Calculated properties

- fluorine-terminated silicon (100) in the 2×1 reconstruction (one F at each end of every dimer), one impact of a neutral 5 eV Cl atom, incident along the normal, aimed at a point 0.1 Å from the highest Si atom, on a line that passes 0.59 Å from F 1.5 Å above the top and 0.10 Å from Si at the top, slab at 0 K, depths below the host's highest atom, negative above it: r2SCAN molecular dynamics (remark: one trajectory, not a mean) depth coordinate of the projectile at time 90.1 fs -1.72 Å, depth coordinate of the projectile at time 118 fs -1.14 Å, depth coordinate of the projectile at time 197.8 fs -0.66 Å, depth coordinate of the projectile at time 239.4 fs -1.22 Å, depth coordinate of the projectile at time 279.4 fs -1.73 Å, depth coordinate of the projectile at time 360.5 fs -2.34 Å
- β-Si$_{3}$N$_{4}$ (0001) surface with NH$_{2}$ and NH coverages of 6.0 and 6.0 nm⁻², loaded with 2.7 nm⁻² HCl, one impact of a neutral 50 eV Ar atom, incident along the normal, on a line that passes 1.67 Å from Cl 1.9 Å above the top and 1.51 Å from H 0.5 Å above the top, slab at 0 K, depths below the host's highest atom, negative above it: r2SCAN molecular dynamics (remark: one trajectory, not a mean) depth coordinate of the projectile at time 26.7 fs -1.33 Å, depth coordinate of the projectile at time 31.2 fs -0.71 Å, depth coordinate of the projectile at time 42.1 fs 0.68 Å, depth coordinate of the projectile at time 62.7 fs 2.22 Å, depth coordinate of the projectile at time 146.9 fs 2.65 Å, depth coordinate of the projectile at time 268.5 fs 2.43 Å
- (101) face of α-cristobalite SiO$_{2}$ functionalized with 4.9 Si–H per nm², one impact of a neutral 25 eV Ar atom, incident along the normal, on a line that passes 0.66 Å from H 0.8 Å above the top and 1.16 Å from Si 0.5 Å below the top, slab at 0 K, depths below the host's highest atom, negative above it: r2SCAN molecular dynamics (remark: one trajectory, not a mean) depth coordinate of the projectile at time 41.8 fs 0.03 Å, depth coordinate of the projectile at time 42.9 fs 0.08 Å, depth coordinate of the projectile at time 94.3 fs -0.11 Å, depth coordinate of the projectile at time 115.3 fs -0.53 Å, depth coordinate of the projectile at time 136.3 fs -0.98 Å, depth coordinate of the projectile at time 178.3 fs -1.94 Å
- bare Mo(110) surface, one impact of a neutral 75 eV Ar atom, incident along the normal, aimed at a point 0.1 Å from the highest Mo atom, on a line that passes 0.10 Å from Mo at the top and 1.47 Å from Mo 2.1 Å below the top, slab at 0 K, depths below the host's highest atom, negative above it: r2SCAN molecular dynamics (remark: one trajectory, not a mean) depth coordinate of the projectile at time 0.7 fs -4.17 Å, depth coordinate of the projectile at time 4.1 fs -3.52 Å, depth coordinate of the projectile at time 7.5 fs -2.87 Å, depth coordinate of the projectile at time 10.9 fs -2.22 Å, depth coordinate of the projectile at time 14.5 fs -1.58 Å, depth coordinate of the projectile at time 17.8 fs -1.13 Å